DFT results

conversion of adsorbed CHCHCHC and adsorbed oxygen into adsorbed CCHCHC and adsorbed OH on Ir(100) / RPBE//rev-vdW-DF2 (remark: not checked against measurements) / reaction energy relative to isolated adsorbed species, without coadsorbate interactions: -0.23 eV